Simulation summary

## bare (110) face of InP, C atom (in C6H18N3Ti; bonded to 3 H and N; one of 6 alike) of the adsorbed product of the step Ti(NMe2)4 → Ti(NMe2)3* + NMe2*, coverage 0.68 per nm²
r2SCAN ΔSCF on r2SCAN+rVV10 geometries results
remark: not checked against measurements; the product may have lower forms
C 1s binding energy shift with respect to C bonded to 3 H and N in gaseous tetrakis(dimethylamido)titanium, average of 8 such atoms: -0.11 eV
initial-state part of the C 1s shift (relative to C bonded to 3 H and N in gaseous Ti(NMe2)4, a mean over 8 such atoms): 1.37 eV
final-state (screening) part of the C 1s shift (relative to C bonded to 3 H and N in gaseous Ti(NMe2)4, a mean over 8 such atoms): -1.48 eV